Simulation summary

## reaction AlH3(N(CH3)3)* → AlH3* + N(CH3)3* on Al/Ni-terminated NiAl(110) precovered with 2.4 dmap per nm², 1.64 nm² cell, dmap: 1-dimethylamino-2-propoxide
r²SCAN+rVV10//rev-vdW-DF2 results
remark: the same calculation in rev-vdW-DF2 missed its lab check on clean surfaces' barriers; the layer has a lower arrangement that the search missed; the barrier may be far too high, as the path may not begin at the reactant's lowest pose; any barrier to entering the layer is left out
TS energy vs. gas-phase reactant: -1.31 eV

## Al1 N1, defect pair of an Al vacancy and Si on the Al site, charge 0, C1 symmetry, local vibrational mode: the only one, mainly a stretch of N-Si
DFT-r2SCAN results
ν_harm: 970 cm^-1
harmonic frequency with the defect's ²⁸Si replaced by ³⁰Si: 963 cm^-1
harmonic vibrational frequency with one ¹⁴N atom 1.69 Å from the defect's Si replaced by ¹⁵N: 948 cm^-1

## reaction Ru(C6H6)(chd)* → Ru(cyclo[CH2CHCHCHCHCH])(C6H6)* + H* on Ru(10-15), chd: 1,3-cyclohexadiene
harmonic transition-state theory on r²SCAN+rVV10//rev-vdW-DF2 results
remark: the same calculation in rev-vdW-DF2 missed its lab check on barriers; an adsorbate's ring lies on the surface, and has nearly left its metal; DFT didn't follow the whole path
base-10 logarithm of the forward reaction rate constant in s⁻¹ at 200 °C: 8.8
base-10 logarithm of the forward reaction rate constant in s⁻¹ at 300 °C: 9.5
base-10 logarithm of the forward reaction rate constant in s⁻¹ at 400 °C: 9.9
log10 of the reverse rate constant in s⁻¹ at 300 °C, per site at unit coverages: -9.7

## non-crystalline In–Ga–Zn oxide with [In]:[Ga]:[Zn] = 1:4:1, O atom (neighbours Ga at 1.84 Å (which has 4 O), Ga at 1.89 Å (5 O), Ga at 2.22 Å (5 O); 3.43 Å from the defect) at an O vacancy (charge 0; the missing O was bonded to 3 Ga; nearest metals Ga at 1.5 Å, Ga at 1.6 Å, Ga at 2.6 Å, Ga at 3.5 Å and Zn at 3.5 Å)
LAK ΔSCF on r²SCAN geometries results
remark: not checked against measurements; a learned potential made the glass
XPS chemical shift ΔEb of the O 1s level relative to its mean in the defect-free film: -0.50 eV

## Al2 Cu1 [I4/mcm, No. 140], self-supporting film (orientation (100), thickness 0.8 nm), ordered chlorine adsorption at 3.5 atoms/nm² on the upper face of a slab of 8 atomic planes, each side ending in Al initially 1.09 Å from the Al plane beneath, conduction along [001] at 300 K
RPBE on rescaled r²SCAN geometries results
remark: not checked against measurements
width-normalized ballistic conductance: 8.39 G₀/nm
ballistic conductance per unit area: 0.797 ×10¹⁵ S/m²
ballistic G/A as a fraction of the bulk value: 0.706
electrical conductivity normalized to the bulk value for the same constant relaxation time: 0.571
ballistic conductance relative to the clean film along the same crystal direction: 0.954

## MgO [Fm-3m], Li on Mg's site next to Na on Mg's site, charge -1, spin 1/2, about Cs symmetry, nucleus: Na with 6 O at 2.20 to 2.26 Å, part of the defect, 2.26 Å from the atom with the most spin
DD-PBE0 on HSE06 geometries results
remark: HSE06, which gave the structure, may spread the hole too far
²³Na quadrupolar coupling constant CQ: 3.17 MHz
integrated spin magnetization in the atom's Voronoi volume: 0.002 electrons

## monoclinic HfO2, defect pair of a Hf vacancy and W on the Hf site, charge -3, spin 1/2, about C1 symmetry, nucleus: W with 7 O at 1.81 to 2.31 Å, part of the defect and with the most spin
r²SCAN on HSE06 geometries results
integrated spin magnetization in the atom's Voronoi volume: 0.708 electrons

## zinc-blende SiC, Au on the Si site, 3C polytype, charge -1, spin 1, about C3v symmetry, nucleus: C with 3 Si at 1.83 to 1.85 Å and 1 Au at 2.14 Å, 2.14 Å from the atom with the most spin, mean of 3 alike
r²SCAN on HSE06 geometries results
remark: the ground state is unsure
integrated spin magnetization in the atom's Voronoi volume: 0.318 electrons

## hydroxylated α-cristobalite SiO2(101) (single silanols, 4.9 OH/nm²), reaction O-SiH3* + MeNH2 → O-SiH2(NHMe)* + H2 (co-reactant's ligand exchange; following O-H* + SiH3(NiPr2) → O-SiH3* + HNiPr2; the grafted Si is bonded to one O of the surface), 1.63 nm² supercell
transition-state theory on rev-vdW-DF2//r²SCAN+rVV10 results
remark: r2SCAN+rVV10 missed its lab check on barriers; a higher saddle may lie on the way
log10 of the barrier-crossing rate in s⁻¹ per vacant site from the gas phase at 100 °C and 1 Torr: -5.5
log10 of the barrier-crossing rate in s⁻¹ per vacant site from the gas phase at 200 °C and 1 Torr: -4.5
log10 of the barrier-crossing rate in s⁻¹ per vacant site from the gas phase at 300 °C and 1 Torr: -3.8
log10 of the barrier-crossing rate in s⁻¹ per vacant site from the gas phase at 400 °C and 1 Torr: -3.4
common logarithm of the rate coefficient in s⁻¹ for reaction from the adsorbed state at T = 100 °C: -5.5
common logarithm of the rate coefficient in s⁻¹ for reaction from the adsorbed state at T = 200 °C: -2.2

## Si3N4 on Si(001), Si atom (bonded to 1 H at 1.56 Å and 3 Si at 2.30 to 2.37 Å; bonded to the added H; 2.7 Å into the Si from the interface) at interstitial H (charge +1; 2.2 Å into the Si from the interface) in a stack
r²SCAN ΔSCF on HSE06 geometries results
remark: atoms' shifts narrowly missed their lab check; one small model of the interface; the frozen core made Si's shifts 12% too large in test molecules
Si 2p chemical shift relative to the same atom in the absence of the defect: 1.01 eV

## clean GaN(000-1)-2×2 with Ga adatoms, neutral Y atom on Ga's site, 1.05 nm² cell
rev-vdW-DF2//r²SCAN+rVV10 results
remark: r2SCAN+rVV10 missed its lab check
segregation energy from layer 6 to the adatom position, negative if favored: -2.60 eV
E_seg(6→2), negative = favourable: -2.11 eV
E_seg(6→4), negative = favourable: -0.10 eV

## Si0.5Ge0.5(100)-(2×1) with one H on each dimer atom, then O added at 19.6 per nm², recoil ejection of H from the surface, momentum imparted along the outward normal to H lying 0.63 Å below the uppermost atom and held to the surface by 1 H-O bond, 1.22 nm² surface cell at 0 K
DFT-r2SCAN results
remark: not checked against measurements
vertical dissociation energy for removing a neutral hydrogen atom at fixed geometry: 5.20 eV